Computed values

| Formula | System | Method | Remark | Result |
|---|---|---|---|---|
| gas-phase reaction RuCp(allyl)(CO) + NH3 → RuCp(NH2)(CO) + propene | - | ωB97M-V//PBE0-D3(BJ) | not checked against measurements; the barrier from the reactants' complex may be much higher | HTS − ΣH(separated reactants) at 298 K, one step 107.6 kJ mol⁻¹; ΔG^‡ at 298 K, 1 bar for one step, referenced to isolated reactants 152 kJ mol⁻¹; ΔG^‡ at 500 K, 1 bar for one step, referenced to isolated reactants 183 kJ mol⁻¹; ΔG^‡ at 700 K, 1 bar for one step, referenced to isolated reactants 214 kJ mol⁻¹ |
| gas-phase ligand exchange RhCp(CO)2 + Al(CH3)3 → Rh(CH3)(CO)2 + Al(CH3)2Cp | - | PBE0-D3(BJ)//ωB97X-D3(BJ) | not checked against measurements; the saddle lies below the separated products; part of the path wasn't followed, so the barrier may be higher | ΔH‡(298 K) relative to separated reactants on the singlet surface 47.3 kJ mol⁻¹ |
| homogeneous gas-phase protolytic reaction between SiH2Cl2 and (CH3)3CNH2 producing SiH2ClNHC(CH3)3 and HCl | - | r²SCAN-D4//ωB97X-D3(BJ) | the same calculation in ωB97M-V missed its lab check on activation energies; the saddle lies below the separated products | ΔH‡(298 K) relative to separated reactants on the singlet surface 3.4 kJ mol⁻¹ |
| gas-phase reaction La(NiPr2)3 → LaH(NiPr2)2 + iPrN=CMe2 | - | PBE0-D3(BJ) | not checked against measurements; the saddle lies below the separated products | enthalpy of activation, ΔH‡, at T = 298 K for one step 93.0 kJ mol⁻¹; entropy change from reactants to transition state at 298 K and 1 bar, one step -13 J/(mol K) |
| abstraction reaction NbF5 + H → NbF4 + HF in the gas phase | - | ωB97M-V//ωB97X-D3(BJ) | this method missed its lab check on activation energies | 298 K activation enthalpy for the doublet channel measured from the separated-reactant asymptote 59.5 kJ mol⁻¹ |
| gas-phase reaction Ga(vinyl)3 → GaH(vinyl)2 + C2H2 | - | CCSD(T)//PBE0-D3(BJ) | not checked against measurements | enthalpy of activation, ΔH‡, at T = 298 K for one step 222.5 kJ mol⁻¹ |
| gas-phase reaction Rh(thd)(CO)2 + H2 → RhH(CO)2 + Hthd | thd: 2,2,6,6-tetramethyl-3,5-heptanedionato | ωB97M(2)//ωB97M-V | not checked against measurements; the saddle lies below the separated products; oxidative addition wasn't searched | HTS − ΣH(separated reactants) at 298 K, one step 127.0 kJ mol⁻¹ |
| the gas-phase reaction MoO2Cl2 + H2 → MoO2HCl + HCl | - | ωB97M-V//PBE0-D3(BJ) | not checked against measurements | HTS − ΣH(separated reactants) at 298 K, one step 146.7 kJ mol⁻¹; ΔG^‡ at 298 K, 1 bar for one step, referenced to isolated reactants 179 kJ mol⁻¹; ΔG^‡ at 500 K, 1 bar for one step, referenced to isolated reactants 202 kJ mol⁻¹; ΔG^‡ at 700 K, 1 bar for one step, referenced to isolated reactants 227 kJ mol⁻¹ |
| gas-phase reaction SnCl3(NHEt) → SnHCl3 + HN=CHMe | - | CCSD(T)//PBE0-D3(BJ) | not checked against measurements | enthalpy of activation, ΔH‡, at T = 298 K for one step 232.1 kJ mol⁻¹ |
| gas-phase conversion of WBr5 to W(SiH3)Br4 via silylation by SiH4 with release of HBr | - | ωB97M-V//ωB97X-D3(BJ) | not checked against measurements; a structure keeps a stray imaginary mode; strong spin-orbit coupling is left out | 298 K activation enthalpy for the doublet channel measured from the separated-reactant asymptote 93.2 kJ mol⁻¹ |
| gas-phase conversion of TaBr5 to Ta(SiH3)Br4 via silylation by SiH4 with release of HBr | - | r²SCAN-D4//ωB97X-D3(BJ) | not checked against measurements | ΔH‡(298 K) relative to separated reactants on the singlet surface 131.7 kJ mol⁻¹ |
| the gas-phase reaction BH3 + HF → BH2F + H2 | - | r²SCAN-D4//PBE0-D3(BJ) | not checked against measurements; the barrier from the reactants' complex may be much higher | HTS − ΣH(separated reactants) at 298 K, one step 13.5 kJ mol⁻¹ |
| gas-phase reaction P(NMe2)3 + HF → PF(NMe2)2 + HNMe2 | - | ωB97M-V//PBE0-D3(BJ) | not checked against measurements; the barrier from the reactants' complex may be much higher | HTS − ΣH(separated reactants) at 298 K, one step 58.9 kJ mol⁻¹; ΔG^‡ at 298 K, 1 bar for one step, referenced to isolated reactants 103 kJ mol⁻¹; ΔG^‡ at 500 K, 1 bar for one step, referenced to isolated reactants 133 kJ mol⁻¹; ΔG^‡ at 700 K, 1 bar for one step, referenced to isolated reactants 163 kJ mol⁻¹ |
| gas-phase reaction SiEt4 → SiHEt3 + C2H4 | - | PBE0-D3(BJ) | not checked against measurements | enthalpy of activation, ΔH‡, at T = 298 K for one step 352.0 kJ mol⁻¹; entropy change from reactants to transition state at 298 K and 1 bar, one step 0 J/(mol K) |
| the gas-phase reaction InH2(NHMe) → InH3 + HN=CH2 | - | CCSD(T)//PBE0-D3(BJ) | not checked against measurements | enthalpy of activation, ΔH‡, at T = 298 K for one step 143.6 kJ mol⁻¹ |
| the gas-phase reaction Pt(acac)2 + H2 → PtH(acac) + Hacac | acac: acetylacetonato | PBE0-D3(BJ) | not checked against measurements; the saddle lies below the separated products; oxidative addition wasn't searched | HTS − ΣH(separated reactants) at 298 K, one step 133.6 kJ mol⁻¹; entropic term ΔS‡ of the one-step barrier at 298 K and 1 bar, measured from separated reactants -81 J/(mol K) |
| gas-phase reaction Zr(MeCp)2Me(OMe) + NH3 → Zr(MeCp)Me(NH2)(OMe) + MeCpH | - | ωB97M-V//PBE0-D3(BJ) | not checked against measurements; the barrier from the reactants' complex may be much higher | HTS − ΣH(separated reactants) at 298 K, one step 143.9 kJ mol⁻¹; ΔG^‡ at 298 K, 1 bar for one step, referenced to isolated reactants 187 kJ mol⁻¹; ΔG^‡ at 500 K, 1 bar for one step, referenced to isolated reactants 219 kJ mol⁻¹; ΔG^‡ at 700 K, 1 bar for one step, referenced to isolated reactants 250 kJ mol⁻¹ |
| gas-phase reaction GaH3 → GaH + H2 | - | PBE0-D3(BJ) | not checked against measurements | enthalpy of activation, ΔH‡, at T = 298 K for one step 225.8 kJ mol⁻¹; entropy change from reactants to transition state at 298 K and 1 bar, one step 17 J/(mol K) |
| the gas-phase reaction Te(OiPr)2 + H2O → Te(OH)(OiPr) + iPrOH | - | CCSD(T)//PBE0-D3(BJ) | not checked against measurements; the barrier from the reactants' complex may be much higher | HTS − ΣH(separated reactants) at 298 K, one step 64.0 kJ mol⁻¹ |
| gas-phase reaction Al(N(CH3)2)(C2H5)2 → AlH(C2H5)2 + CH3NCH2 | - | ωB97M-V//PBE0-D3(BJ) | this method missed its lab check on main-group barriers; the saddle lies below the separated products | ΔH‡ at 298 K for one step 159.1 kJ mol⁻¹ |
| gas-phase reaction AlH2Br → AlBr + H2 | - | ωB97M-V//PBE0-D3(BJ) | this method missed its lab check on main-group barriers; the program warned about an electronic state | ΔH‡ at 298 K for one step 316.0 kJ mol⁻¹ |
| gas-phase reaction Si(NMe2)4 + HF → SiF(NMe2)3 + HNMe2 | - | ωB97M-V//PBE0-D3(BJ) | not checked against measurements; the barrier from the reactants' complex may be much higher | HTS − ΣH(separated reactants) at 298 K, one step 29.3 kJ mol⁻¹; ΔG^‡ at 298 K, 1 bar for one step, referenced to isolated reactants 75 kJ mol⁻¹; ΔG^‡ at 500 K, 1 bar for one step, referenced to isolated reactants 105 kJ mol⁻¹; ΔG^‡ at 700 K, 1 bar for one step, referenced to isolated reactants 136 kJ mol⁻¹ |
| homogeneous gas-phase protolytic reaction between Pt(CH2CHCH2)2 and HCOOH producing Pt(CH2CHCH2)(HCOO) and CH3CHCH2 | - | ωB97M-V//ωB97X-D3(BJ) | this method missed its lab check on activation energies; part of the path wasn't followed, so the barrier may be higher | ΔH‡(298 K) relative to separated reactants on the singlet surface 53.5 kJ mol⁻¹ |
| the gas-phase protolysis Mo(CH2CHCH2)Cp(CO)2 + CH3OH → Mo(CH3O)Cp(CO)2 + CH3CHCH2 | - | PBE0-D3(BJ)//ωB97X-D3(BJ) | the same calculation in ωB97M-V missed its lab check on activation energies; part of the path wasn't followed, so the barrier may be higher | ΔH‡(298 K) relative to separated reactants on the singlet surface 84.9 kJ mol⁻¹ |